Crystal, Space group, Case, Functional, Remark, Result
LaPdCd, P31m, "neutral Cd-on-La antisite, supercell of 27 atoms", DFT-r2SCAN, -, average outward displacement of the defect's nearest neighbors -0.041 Å; maximum host-atom displacement 0.108 Å
ZrNbGa, P4/nmm, "(100) slab, film thickness 7.6 Å", GAM, -, vacuum work function 3.5 eV
ordered MoSe1.5Te0.5, Pm, "Mo-site W (next to 2 Mo, 5 Se and 1 Te), 1/8 substitution", r2SCAN+D3(BJ), -, lattice parameter along the a axis 6.093 Å; length of lattice vector b 3.320 Å; cell parameter along the c axis 6.638 Å; avg. dopant–NN distance (8 neighbors) 2.640 Å; relative change in mean atomic volume 0.216 %
ordered AlAs0.5Sb0.5, Pm, "Al-site Si (site 1 of 6), 1/12 substitution", DFT-HSE06, -, calculated widest band gap in the vicinity of the Fermi level 0.775 eV; calculated highest occupied to lowest unoccupied eigenvalue gap 0.000 eV
In5GaAlP7, R3m, "neutral Al-on-P antisite (site 3 of 7), supercell of 42 atoms", AK13, doubtful, net spin magnetisation per cell 2 Bohr magnetons
ThCd2, P6/mmm, -, DFT-r2SCAN, -, ΔHf -0.2 eV atom⁻¹
ordered Zr0.8Ti0.2N, R-3m, "Zr-site Hf (site 2 of 2), 8.33% Hf-doped", DFT-PBEsol, -, average DOS within approximately ±0.4 eV of the Fermi level 0.348 states/eV per atom
orthorhombic Ti3Sn, -, "(110) slab, film thickness 15.0 Å", vdW-DF3-opt2, -, calculated band gap Eg 0.0 eV
CrMoB2, Amm2, -, DFT (LDA), -, average DOS within approximately ±0.4 eV of the Fermi level 0.634 states/eV per atom
TaIrO4, C2/m, "(100) surface, 11.9 Å film", sX-LDA, -, calculated Eg^dir 2.564 eV
two-layer pseudowollastonite (CaSiO3), -, "Ca-site Na (site 1 of 2), 1/6 substitution", DD-r2SCANH, "doubtful: the k-mesh, or the interpolation on it, may be too coarse", calculated widest band gap in the vicinity of the Fermi level 7.104 eV; calculated highest occupied to lowest unoccupied eigenvalue gap 0.813 eV
γ-TeO2, P2_12_12_1, "Te-site vanadium, 1/8 substitution", DFT-r2SCAN, -, net spin magnetisation per cell 1 Bohr magnetons
Ta2NbRu2Cu, P4mm, "(110) surface, 6.4 Å film", PET-OMat-S (machine-learned potential), -, γ_surf 2.0 J m⁻²
Mg6Rh2Pd, P-3m1, "(0001) slab, film thickness 16.9 Å", r2SCAN+rVV10, -, vacuum work function 3.3 eV
SrNi2Si2, I4/mmm, "neutral Si-on-Ni antisite, supercell of 25 atoms", r2SCAN+rVV10, -, average DOS within approximately ±0.4 eV of the Fermi level 0.500 states/eV per atom
In4Ga3BP8, P2, "neutral P vacancy (site 3 of 4), 32-atom cell, chemical potentials of the pure elements", MACE-MPA-0 (machine-learned potential), -, ΔEf 1.4 eV